First-principles data

GGA-PBEsol run on Cr2V3W6 in C2/m, #12 finished: frequency of the lowest Γ-point optical mode (negative values denote imaginary frequencies) = 62.78 1/cm
GGA-PBEsol run on NaRbSe in P4/nmm, #129 finished: frequency of the lowest Γ-point optical mode (negative values denote imaginary frequencies) = 60.60 1/cm, ε∞ (isotropic average) = 4.008, long-wavelength index of refraction (isotropic average) = 2.002, double refraction (ne − no) = -0.007
GGA-PBEsol run on GaIn5Y6 in Cmmm, #65 finished: frequency of the lowest Γ-point optical mode (negative values denote imaginary frequencies) = 29.16 1/cm
GGA-PBEsol run on InS2Te in R-3m, #166 finished: frequency of the lowest Γ-point optical mode (negative values denote imaginary frequencies) = 60.60 1/cm
PET-OMAD-S (machine-learned potential) run on ordered Cd0.2Hg0.4Zn0.4Se in Imm2, #44 finished: frequency of the lowest Γ-point optical mode (negative values denote imaginary frequencies) = 16.11 1/cm
GGA-PBEsol run on InSr4Zn in P4/mmm, #123 finished: frequency of the lowest Γ-point optical mode (negative values denote imaginary frequencies) = 35.26 1/cm
GGA-PBEsol run on As2BaCrCu in I-4m2, #119 finished: frequency of the lowest Γ-point optical mode (negative values denote imaginary frequencies) = 82.18 1/cm
GGA-PBEsol run on S3SeSnTi in Imm2, #44 finished: frequency of the lowest Γ-point optical mode (negative values denote imaginary frequencies) = 34.51 1/cm
GGA-PBEsol run on Cu2NiZn3 in P-3m1, #164 finished: frequency of the lowest Γ-point optical mode (negative values denote imaginary frequencies) = 62.02 1/cm
Stillinger-Weber (force field) run on ordered Cd0.6Zn0.4S0.4Te0.6 in Imm2, #44 finished: frequency of the lowest Γ-point optical mode (negative values denote imaginary frequencies) = 36.43 1/cm
PET-MAD-S 1.6 (machine-learned potential) run on AgRu5Y6 in Immm, #71 finished: frequency of the lowest Γ-point optical mode (negative values denote imaginary frequencies) = 89.26 1/cm
GGA-PBEsol run on AlAs3Ga2 in C2, #5 finished: frequency of the lowest Γ-point optical mode (negative values denote imaginary frequencies) = 72.49 1/cm
GGA-PBEsol run on Bi3CuO6 in P2/m, #10 finished: frequency of the lowest Γ-point optical mode (negative values denote imaginary frequencies) = 54.25 1/cm
PET-OMat-S (machine-learned potential) run on Fe2MnNi2Pt in P4mm, #99 (remark: not the ground state) finished: frequency of the lowest Γ-point optical mode (negative values denote imaginary frequencies) = 78.29 1/cm
PET-OMat-S (machine-learned potential) run on CoNi3Pt in R3m, #160 finished: frequency of the lowest Γ-point optical mode (negative values denote imaginary frequencies) = 64.68 1/cm
GGA-PBEsol run on Sr3Bi2O in Cmcm finished: frequency of the lowest Γ-point optical mode (negative values denote imaginary frequencies) = 33.84 1/cm
GGA-PBEsol run on Hf2AlB6 in P6/mmm finished: frequency of the lowest Γ-point optical mode (negative values denote imaginary frequencies) = 186.2 1/cm
PET-OMAD-S (machine-learned potential) run on Y2RhGa3 in P63/mmc finished: frequency of the lowest Γ-point optical mode (negative values denote imaginary frequencies) = 80.34 1/cm
MACE-MPA-0+D3(BJ) (machine-learned potential) run on Bi2Cu2O2SSe in P4mm, #99 finished: frequency of the lowest Γ-point optical mode (negative values denote imaginary frequencies) = 54.29 1/cm
GGA-PBEsol run on Cu2MnNi in I-4m2, #119 finished: frequency of the lowest Γ-point optical mode (negative values denote imaginary frequencies) = 187.5 1/cm
GGA-PBEsol run on Fe4MoV5 in P4/mmm, #123 finished: frequency of the lowest Γ-point optical mode (negative values denote imaginary frequencies) = 65.59 1/cm
GGA-PBEsol run on CuInMg2S4 in I-42m, #121 finished: frequency of the lowest Γ-point optical mode (negative values denote imaginary frequencies) = 80.54 1/cm
GGA-PBEsol run on BaInP in Pnma finished: frequency of the lowest Γ-point optical mode (negative values denote imaginary frequencies) = 50.95 1/cm
PET-OMat-S (machine-learned potential) run on NaHgSe in C2/m finished: frequency of the lowest Γ-point optical mode (negative values denote imaginary frequencies) = 36.49 1/cm
GGA-PBEsol run on Au2CuSc3 in P4/mmm, #123 finished: frequency of the lowest Γ-point optical mode (negative values denote imaginary frequencies) = 57.74 1/cm
EAM (force field) run on CuFe5Ni6 in Cmmm, #65 finished: frequency of the lowest Γ-point optical mode (negative values denote imaginary frequencies) = 140.6 1/cm
SevenNet-l3i5+D3(BJ) (machine-learned potential) run on LaO3Sc in P21/m, #11 finished: frequency of the lowest Γ-point optical mode (negative values denote imaginary frequencies) = 98.85 1/cm
rVV10 run on HfSbTe4 in C2/m, #12 finished: frequency of the lowest Γ-point optical mode (negative values denote imaginary frequencies) = 34.18 1/cm
MACE-MPA-0 (machine-learned potential) run on ordered Mg0.5Zn0.5Se0.75Te0.25 in Cm, #8 finished: frequency of the lowest Γ-point optical mode (negative values denote imaginary frequencies) = 48.25 1/cm
PET-OMat-S (machine-learned potential) run on Co3Cu3Ta2 in Cm, #8 finished: frequency of the lowest Γ-point optical mode (negative values denote imaginary frequencies) = 94.74 1/cm
GGA-PBEsol run on PdSi2Zr2 in Immm, #71 finished: frequency of the lowest Γ-point optical mode (negative values denote imaginary frequencies) = 138.2 1/cm
EAM (force field) run on FePt2W in I4/mmm, #139 finished: frequency of the lowest Γ-point optical mode (negative values denote imaginary frequencies) = 102.6 1/cm